r2SCAN meta-GGA run on Ti-Ta-Nb compound Ti₂Ta₅Nb₅ (#12) finished: formation energy = 0.03 eV per atom
r2SCAN meta-GGA run on Ti-Ni-Ru-Rh compound TiNiRuRh (#47) finished: unscreened plasma energy of free electrons = 5.73 eV, least unscreened plasma energy over polarisations = 5.14 eV, lowest plasmon = 9.55 eV, sunlight absorbed by an opaque piece = 33 %, daylight through a 10 nm film = 9 %, width of hyperbolic range = 0.00 eV